1. orthorhombic Ga₂B₃P₅ [Imm2, no. 44]: MACE-MPA-0 (machine-learned potential) mean atomic volume 15 Å3/atom